r2SCAN+rVV10 gives Ba₃MoN₃ [P6₃/m, hexagonal] a formation enthalpy of -1.0 eV per atom.
r²SCAN gives CaY₅P₄ [P3̄m1, trigonal] a formation enthalpy of -1.5 eV per atom.
r²SCAN predicts that LiLaSb₂ [P4/nmm, tetragonal] has a formation enthalpy of -1.1 eV per atom.
r²SCAN predicts that GeOCl₂ [Cmc2₁, orthorhombic] has a formation enthalpy of -1.3 eV per atom.
r2SCAN+U gives Ga₂MoO₆ [P321, trigonal] a formation enthalpy of -2.0 eV per atom.
r2SCAN+rVV10 gives EuTe₂ [P4/nmm, tetragonal] a formation enthalpy of -1.3 eV per atom.
GGA-PBEsol predicts that Zr₆PbSn [Pm3̄, cubic] has a formation enthalpy of -0.3 eV per atom.
r2SCAN+rVV10 gives NaZrNSe [Pmmn, orthorhombic] a formation enthalpy of -1.7 eV per atom.
r²SCAN gives PtO₂ [Pnnm, orthorhombic] a formation enthalpy of -0.6 eV per atom. Measurements on PtO2 (phase not stated) find a formation enthalpy of -133.3 kJ/mol.
r²SCAN gives Ac₂Zr₃O₉ [P1̄, triclinic] a formation enthalpy of -3.7 eV per atom.
r²SCAN predicts that KPt5(CN)11 [C2] has a formation enthalpy of 0.1 eV per atom.
r2SCAN+rVV10 gives AgSbTe2 [R-3m] a formation enthalpy of -0.1 eV per atom. As measured, AgSbTe2 (Fm-3m) has a formation enthalpy of -44.5 kJ/mol (298 K, EMF).